Computed values

At the PBEsol level, Si: silicon with 3 N added, in charge state +1, structure 472684 shows an energy from the start of -3.95 eV.